Computed values

With TASK on r2SCAN geometries, we obtain for diamond (space group Fd-3m) doped with 3.12 at.% substitutional nitrogen on carbon sites (5.5×10²¹ atoms/cm³) (periodic array of neutral dopants, at the undoped r2SCAN lattice, site symmetry 3m, no spin-orbit coupling) (remark: not checked against measurements) a shift of the lowest minority-spin VBM-derived level upon doping of -0.207 eV, a minority-spin spectral weight of the lowest level of the split valence band edge of 65 %, a shift due to doping of the second-lowest minority-spin level arising from the splitting of the valence band maximum (VBM) of 0.283 eV and a spectral weight of the next-to-lowest minority-spin level formed by the splitting of the top of the valence band of 29 %.